Q: What does r2SCAN give for interstitial C in β-Si3N4 in P63/m (charge +2, Cs symmetry, local vibrational mode: the 2nd highest of 2, in a phonon gap) (remark: the structure may be metastable in r2SCAN; may lie within the host's longitudinal optical band)?
A: The fraction of the mode's kinetic energy on an N atom 1.39 Å from the defect's C (larger fraction of 2 such atoms) is 0.27, the fraction of the mode's kinetic energy on an N atom 1.39 Å from the defect's C (smaller fraction of 2 such atoms) is 0.25, the proportion of the vibrational mode's kinetic energy localised on the carbon of the defect is 0.12 and the fractional contribution to the mode kinetic energy from a Si atom in the neighbourhood of the defect is 0.06.

Q: What does DLPNO-CCSD(T)/CBS//B3LYP-D4 plus ωB97M-V/SMD solvation give for acid hydrolysis of the Si–N bond in the silicon nitride cluster model Si(NHSiH3)2(OH)-NHSiH3 by H3O⁺ in aqueous solution (3 additional explicit water molecules, 1 M etchant, associative mechanism) (remark: this method missed its lab check)?
A: The G(reactant complex) − G(separated reactants) at 25 °C is 20.5 kJ mol⁻¹, the free energy of the Si–O bond-forming transition state TS1 relative to the isolated reactants at 25 °C is 49.5 kJ mol⁻¹, the ΔG_IM relative to the sum of the isolated reactants (adduct intermediate, T = 25 °C) is 40.3 kJ mol⁻¹, the G_rel(TS2) at 25 °C (Si–N bond rupture, isolated reactants = 0) is 46.6 kJ mol⁻¹ and the relative Gibbs energy of the post-reaction complex (25 °C, separated reactants as zero) is -28.3 kJ mol⁻¹.

Task: estimate the r²SCAN+rVV10 result for hydroxylated monoclinic ZrO2 (-111) surface with 4.5 bridging OH/nm², after uptake of 6.0 HF/nm² (surface unit cell of 1.33 nm²) (remark: a rebuilt layer, which a real surface needn't reach; from a provisional projection).
Answer: arithmetic mean of the F-Zr ICOHP over added F atoms bonded to 1 Zr -4.44 eV and avg. F-Zr bond order from ICOBI, added F on 1 Zr 0.51

Q: What does r²SCAN+rVV10 give for HfO2 (polar orthorhombic, No. 29) doped with Y on 12.5% of cation sites and F on 6.25% of anion sites (at zero stress, one Hf28Y4O60F4 SQS realization, spatially uniform switching, roles of polar and spacer layers exchanged)?
A: The mean anion–cation relative displacement is 0.551 Å and the effective anion charge averaged over the switching path is -1.88 e.

Task: estimate the RPBE//r²SCAN+rVV10 result for the reaction Cu* + 2 HCOOH(g) → Cu(HCOO)2(g) + H2(g) at the added Cu atom (originally bonded to 3 Cu) on Cu(111) with an adatom (surface unit cell of 1.37 nm²) (remark: not checked against measurements).
Answer: overall reaction energy per removed atom 0.86 eV

Task: estimate the RPBE//r²SCAN+rVV10 result for the etch step (*Si)2(*SiF)GeF + F(g) → (*Si)(*SiF)GeF2 + *Si• (F• breaking the Ge-Si back bond, from the Ge side) on Si0.5Ge0.5(100)-(2×1), with one F on each dimer atom (at a site where one Ge atom starts bonded to F at 1.74, Si at 2.40, Si at 2.41, Si at 2.46 Å, 1.22 nm² cell) (remark: not checked against measurements; its electronic state is in doubt; one random arrangement of the alloy).
Answer: reaction energy from the separated reactants to the product -2.64 eV

Task: estimate the DD-PBE0 result for H_O (one H on an O site) in amorphous In-Ga-Zn oxide with In:Ga:Zn = 5:1:3 (12 potential electron traps sampled, Fermi level at the conduction band bottom) (remark: a learned potential made the glass; not checked against measurements).
Answer: site fraction with stable q = +1 100 %

Q: What does r²SCAN+rVV10 give for WF6 adsorbed on fluorinated bixbyite In2O3(111) with 3.4 bridging F per nm² (not dissociated, surface concentration 0.56E14 cm-2) (remark: at best metastable, as a reacted form is lower in r2SCAN+rVV10; a bond of the surface opens)?
A: The Bader net charge on the adsorbed molecule or its fragments is -0.39 e and the VL shift upon adsorption is 0.58 eV.

Q: What does r²SCAN+rVV10 give for Al adatom on free-standing 1H-MoS2 monolayer with a Mo monovacancy (at its adsorption site)?
A: The Bader charge of Al is 2.38 e, the Hirshfeld moment on Al is 0.08 μ_B, the net magnetic moment (spin) is 3 μ_B and the distance of closest approach between Al and S atoms is 2.41 Å.

Task: estimate the rev-vdW-DF2 result for inward migration of oxygen at the Al/Ni-terminated (110) surface of NiAl (10.0 oxygen adatoms per square nanometer (7 per cell), all left on the surface but the most weakly bound, which moves from its best buried site no deeper than 2.15 Å to its best site 2.15 to 4.3 Å deep) (remark: not checked against measurements).
Answer: overall electronic energy barrier (w/o ZPVE) 1.30 eV, ΔZPE‡ -0.02 eV and pre-exponential factor k_0 of the rate coefficient at 300 °C 4.9e+12 s⁻¹

Task: estimate the RPBE//rev-vdW-DF2 result for HCO* → CH* + O* on Ni/Si-terminated NiSi(111).
Answer: activation barrier relative to the adsorbed reactant 0.75 eV

Task: estimate the HISS result for a Cr_Al center in α-aluminium oxide (overall spin moment 3 μB when the defect charge is 0, 4 μB when it is -1) (remark: such values missed their lab check).
Answer: emission FWHM at 0 K for hole capture in charge state -1 0.81 eV

Q: What does r²SCAN+rVV10//rev-vdW-DF2 give for cyclo[C(CHCH)CCCHCH] adsorbed on Ru(10-15) (remark: the same calculation in rev-vdW-DF2 missed its lab check)?
A: The energy of formation from CH4(g) and H2(g) is 6.91 eV.

Task: estimate the HSE06 ΔSCF on r²SCAN geometries result for a Ga atom (with a share of the trapped electrons; neighbours O at 1.86, 1.91 and 1.93 Å; nearest metal In at 2.80 Å; 1.83 Å from the defect) at an O vacancy holding one H (charge -1; as H on metal; the missing O was bonded to 1 In, 1 Ga and 1 Zn; nearest metals In at 1.7 Å, Ga at 1.8 Å, Zn at 2.1 Å, Zn at 2.8 Å and Ga at 3.1 Å) in InGaZnO4 quenched into the amorphous state at 3 K ps⁻¹ (remark: not checked against measurements; a learned potential made the glass; metals trap two of the electrons, and in HSE06 such forms are almost never as stable as charge +1; without the cell's charged background, about 0.2 eV higher per unit of positive charge).
Answer: ΔBE(Ga 2p) relative to the Ga mean in the defect-free film -0.34 eV

Q: What does RPBE + harmonic transition-state theory on rescaled rev-vdW-DF2 geometries and vibrations give for outward diffusion of N at the Mo(110) surface (1.8 N atoms/nm², from its most stable site 2.15 to 4.3 Å deep to that up to 2.15 Å deep)?
A: The decadic logarithm of the 200 °C rate coefficient in s⁻¹ is 1.7, the decadic logarithm of the 300 °C rate coefficient in s⁻¹ is 3.6 and the decadic logarithm of the 400 °C rate coefficient in s⁻¹ is 5.0.

Task: estimate the r²SCAN+rVV10 result for one He atom in Si36O75H6 model of amorphous SiO2 with a 1:6 OH-to-Si ratio (single-cell bottleneck in a ring containing 9 silicon and 9 oxygen atoms, center-to-nearest-atom distance 2.05 Å in the pristine glass, closest approach 2.33 Å between He and O, evaluated at the transition state) (remark: the glass is a bond-switching model).
Answer: Bader charge on He -0.02 e, largest atomic displacement u_max (glass atoms only) 0.37 Å and ΔE_strain of the amorphous host 0.09 eV

Q: What does r2SCAN give for an ordered alloy with titanium at a site fraction x = 1/16 on the germanium sublattice of Ge (germanium) in No. 227 (Ge15Ti (F-43m), uncharged cell, stretched in the [111] direction with all other strains free to relax)?
A: The d_min(Ge–Ge) at peak stress (neighbor pairs of the unstrained lattice) is 2.46 Å, the maximum Ge-Ge distance at maximum stress among pairs that are neighbors at zero strain is 2.99 Å, the shortest interatomic distance d(Ge–Ti) at the highest stress for pairs that were neighbours before straining is 2.57 Å and the d_max(Ge–Ti) at peak stress over pairs that are neighbors at zero strain is 2.75 Å.

Q: What does PBE0-D3(BJ)//ωB97X-D3(BJ) give for the gas-phase dissociative ionization e⁻ + Mo(CNMe) → Mo⁺ + CNMe + 2 e⁻ (CNMe: methyl isocyanide) (remark: not checked against measurements; a ground state's spin is unsure)?
A: The thermochemical reaction threshold ΔE(0 K) is 7.99 eV.

Q: What does HSE06 give for a Zr_Mg center in periclase (magnesia) (global-minimum configuration found for each charge state) (remark: the supercell may bias an open shell's anisotropy; not checked against measurements)?
A: The (+1/0) charge transition level above the VBM at -1.5% hydrostatic volume change is 5.881 eV, the (+1/0) charge transition level above the VBM at +1.5% hydrostatic volume change is 5.848 eV, the (+1/0) transition level above the valence band maximum under -2% biaxial (001) in-plane strain, for the lowest-energy orientation is 5.819 eV, the (+1/0) transition level above the valence band maximum under +2% biaxial (001) in-plane strain, for the lowest-energy orientation is 5.846 eV, the (+1/0) charge transition level above the VBM at -1% strain under uniaxial stress along [110], most favorable defect orientation is 5.832 eV and the (+1/0) charge transition level above the VBM at +1% strain under uniaxial stress along [110], most favorable defect orientation is 5.816 eV.

Task: estimate the HSE06 on r²SCAN geometries result for an O atom (bonded to 1 In and 2 Ga; 3.79 Å from the defect) at interstitial H (charge +1; as a hydroxyl; nearest metals Ga at 2.4 Å, In at 2.7 Å, In at 2.8 Å, Ga at 3.1 Å and Ga at 3.3 Å) in amorphous indium-gallium oxide (1:1 In:Ga) (remark: such values missed their lab check; a learned potential made the glass).
Answer: NQCC C_Q for ¹⁷O 4.44 MHz

Q: What does ωB97M-V//ωB97X-D3(BJ) give for gaseous Sn(OMe) (name: methoxotin)?
A: The change in cation energy upon geometry optimization from the neutral structure is -0.33 eV and the energy change of the anion on relaxation from the neutral geometry is -0.12 eV.

Task: estimate the r²SCAN on r²SCAN+rVV10 geometries result for one Ne atom in 7 at.% F-doped silica glass (SiOF) modeled as Si36F8O68 (at the minimum-energy site of one simulation cell, centre 3.03 Å from the closest atom of the guest-free glass, closest contact Ne···F = 3.03 Å) (remark: not checked against measurements; the glass is a bond-switching model).
Answer: incorporation energy relative to the isolated gas species (negative if bound) -0.06 eV

Q: What does ωB97X-D3(BJ) give for gaseous TaCl5⁺ (doublet, cation of: tantalum pentachloride)?
A: The min. Ta-Cl distance (centre to ligand) is 2.204 Å, the maximum centre-to-ligand Ta–Cl distance is 2.429 Å, the smallest ∠(Cl–Ta–Cl) is 63 ° and the largest ∠Cl–Ta–Cl is 151 °.

Task: estimate the PBE0-D3(BJ)//ωB97X-D3(BJ) result for the protolytic elimination of HF from IrF6 + HI to form IrF5I in the gas phase (remark: the same calculation in ωB97M-V missed its lab check on activation energies; strong spin-orbit coupling is left out).
Answer: transition-state enthalpy at 298 K (relative to the separated reactants, quartet path, step 2 of 2) 15.5 kJ/mol